First-principles data

According to r²SCAN+rVV10, RbLiSnS2 (space group C2/m) has a ⟨V_Bader⟩(Rb) of 29.2 Å3, a ⟨V_Bader⟩(Li) of 3.3 Å3, a ⟨V_Bader⟩(Sn) of 29.1 Å3 and a ⟨V_Bader⟩(S) of 36.1 Å3.

According to DFT (r2SCAN), YNi4Pt (space group Cmmm) has a ⟨V_Bader⟩(Y) of 14.1 Å3, a ⟨V_Bader⟩(Ni) of 12.4 Å3 and a ⟨V_Bader⟩(Pt) of 21.0 Å3.

According to r²SCAN+U, K3Ce(PO4)2 (space group P2_1/m) has a ⟨V_Bader⟩(K) of 18.2 Å3, a ⟨V_Bader⟩(Ce) of 17.4 Å3, a ⟨V_Bader⟩(P) of 2.8 Å3 and a ⟨V_Bader⟩(O) of 15.7 Å3.

According to DFT (r2SCAN), FrIn3 (space group I-4m2) has a ⟨V_Bader⟩(Fr) of 44.3 Å3 and a ⟨V_Bader⟩(In) of 33.9 Å3.

According to r²SCAN+rVV10, InSb3S6 (space group P2_1/m) has a ⟨V_Bader⟩(In) of 18.3 Å3, a ⟨V_Bader⟩(Sb) of 23.3 Å3 and a ⟨V_Bader⟩(S) of 29.5 Å3.

According to DFT (r2SCAN), Ca2ZnAl2 (space group Immm) has a ⟨V_Bader⟩(Ca) of 16.1 Å3, a ⟨V_Bader⟩(Zn) of 31.1 Å3 and a ⟨V_Bader⟩(Al) of 27.9 Å3.

According to DFT (r2SCAN), ZnGa2O4 spinel has a ⟨V_Bader⟩(Zn) of 10.7 Å3, a ⟨V_Bader⟩(Ga) of 6.9 Å3 and a ⟨V_Bader⟩(O) of 11.9 Å3.

At the r²SCAN+rVV10 level, Ag2SnSe3 (space group Fdd2) shows a ⟨V_Bader⟩(Ag) of 21.7 Å3, a ⟨V_Bader⟩(Sn) of 21.2 Å3 and a ⟨V_Bader⟩(Se) of 31.0 Å3.